Formula & Case & Functional & d(H–N) at the defect [angstrom] & H···O distance from the defect H atom to the nearest acceptor it points toward [angstrom] \\
\hline
sinoite (Si$_{2}$N$_{2}$O) & interstitial H (H$_\text{i}$), C1 geometry, q = +1 & PBEsol at r²SCAN's lattice & 1.049 & 2.433 \\